- MgZnSn2O6 (R3): DFT (PBEsol) average electron effective mass 0.22 mₑ
- CdTiH3F3 (Pmmm), +2.4% uniaxial strain along [010]: SevenNet-0 (machine-learned potential) volume per atom 18 Å3/atom